First-principles data

Formula & Symmetry & System & Theory & V/N [Å³ per atom] \\
\hline
WMoS2Se2 & #156 & (0001) in-plane biaxial strain of +1.5% & PET-MAD-S 1.6+D3(BJ) (machine-learned potential) & 20 \\